Calculated properties

Q: What does r²SCAN give for La2ScCu (space group P4mm)?
A: The absolute value of eQV_zz/h at the copper nucleus is 4.39 MHz and the highest Cu NQR frequency is 2.20 MHz.

Q: What does r²SCAN give for Ga2ZnAu2Ca (space group P-3m1, #164)?
A: The absolute value of eQV_zz/h at the gold nucleus is 181 MHz and the highest Au NQR frequency is 90.6 MHz.

Task: estimate the r²SCAN+rVV10 result for SnHgRb2Br6 (space group R-3, #148).
Answer: absolute value of eQV_zz/h at the mercury nucleus 21.1 MHz and highest Hg NQR frequency 10.5 MHz

Task: estimate the r²SCAN result for IrBaSi (space group Cmce, #64).
Answer: absolute value of eQV_zz/h at the iridium nucleus 582 MHz, highest Ir NQR frequency 315 MHz and electric field gradient (EFG) Vzz at silicon nuclei 7.00 ×10²¹ V/m²

Task: estimate the r²SCAN result for AuPdSr2P2 (space group P-6m2, #187).
Answer: absolute value of eQV_zz/h at the gold nucleus 639 MHz and highest Au NQR frequency 319 MHz

Q: What does r²SCAN give for WPtAu (space group P4/nmm)?
A: The absolute value of eQV_zz/h at the gold nucleus is 90.1 MHz and the highest Au NQR frequency is 45.1 MHz.

Q: What does r²SCAN+rVV10 give for IrRb2BrCl5 (space group I4mm, #107)?
A: The absolute value of eQV_zz/h at the iridium nucleus is 121 MHz and the highest Ir NQR frequency is 60.4 MHz.

Q: What does r²SCAN give for ZnAuIr (space group P4/nmm, #129)?
A: The absolute value of eQV_zz/h at the gold nucleus is 154 MHz and the highest Au NQR frequency is 76.8 MHz.

Q: What does r²SCAN give for IrRuScSi2 (space group I-4m2, #119)?
A: The absolute value of eQV_zz/h at the ruthenium nucleus is 32.6 MHz, the highest Ru NQR frequency is 9.78 MHz, the electric field gradient (EFG) Vzz at iridium nuclei is 14.3 ×10²¹ V/m², the EFG asymmetry parameter η at the Ir site is 0.00, the absolute value of eQV_zz/h at the iridium nucleus is 282 MHz and the highest Ir NQR frequency is 141 MHz.

Task: estimate the r²SCAN result for CaLa6Mg2 (space group C2/m).
Answer: absolute value of eQV_zz/h at the magnesium nucleus 0.786 MHz and highest Mg NQR frequency 0.225 MHz

Task: estimate the r²SCAN+rVV10 result for Au2K3RbSb2 (space group Pm, #6).
Answer: absolute value of eQV_zz/h at the gold nucleus 639 MHz and highest Au NQR frequency 319 MHz

Task: estimate the r²SCAN+rVV10 result for HfHg3Se2Cl6 (space group P-3m1, #164).
Answer: absolute value of eQV_zz/h at the hafnium nucleus 177 MHz and highest Hf NQR frequency 37.8 MHz

Q: What does r²SCAN give for Al2AuMo (space group P4/mmm, #123)?
A: The absolute value of eQV_zz/h at the gold nucleus is 494 MHz and the highest Au NQR frequency is 247 MHz.

Task: estimate the r²SCAN result for K2IrNH3Cl5 (space group Pnma, #62).
Answer: absolute value of eQV_zz/h at the iridium nucleus 252 MHz and highest Ir NQR frequency 126 MHz

Q: What does r²SCAN give for Zn2Cu2IrNi2 (space group C2/m, #12)?
A: The absolute value of eQV_zz/h at the iridium nucleus is 185 MHz and the highest Ir NQR frequency is 92.8 MHz.

Task: estimate the r²SCAN result for CaAuGa5 (space group P4/mmm).
Answer: absolute value of eQV_zz/h at the gold nucleus 33.2 MHz and highest Au NQR frequency 16.6 MHz

Q: What does r²SCAN give for PtRuNi2 (space group P4/mmm, #123)?
A: The absolute value of eQV_zz/h at the ruthenium nucleus is 5.51 MHz, the highest Ru NQR frequency is 1.65 MHz, the electric field gradient (EFG) Vzz at platinum nuclei is 8.81 ×10²¹ V/m² and the EFG asymmetry parameter η at the Pt site is 0.00.

Task: estimate the r²SCAN result for Ir2Ni5Co (space group Pbam, #55).
Answer: absolute value of eQV_zz/h at the iridium nucleus 38.4 MHz and highest Ir NQR frequency 19.4 MHz

Task: estimate the r²SCAN result for Ba2Au2In3 (space group C2/m).
Answer: absolute value of eQV_zz/h at the gold nucleus 215 MHz and highest Au NQR frequency 109 MHz

Task: estimate the r²SCAN result for La2IrZnC (space group P4/mmm).
Answer: absolute value of eQV_zz/h at the iridium nucleus 1378 MHz and highest Ir NQR frequency 689 MHz

Q: What does r²SCAN give for Al3IrSr2 (space group P6_3/mmc, #194)?
A: The absolute value of eQV_zz/h at the iridium nucleus is 255 MHz and the highest Ir NQR frequency is 127 MHz.

Q: What does r²SCAN give for AuRuLa3 (space group Pnma, #62)?
A: The absolute value of eQV_zz/h at the gold nucleus is 297 MHz and the highest Au NQR frequency is 156 MHz.

Task: estimate the r²SCAN result for OsZrGe (space group P-62m, #189).
Answer: absolute value of eQV_zz/h at the osmium nucleus 295 MHz and highest Os NQR frequency 149 MHz

Task: estimate the r²SCAN result for IrCaSiO6 (space group P-31c, #163).
Answer: absolute value of eQV_zz/h at the iridium nucleus 174 MHz, highest Ir NQR frequency 86.9 MHz and electric field gradient (EFG) Vzz at silicon nuclei 0.47 ×10²¹ V/m²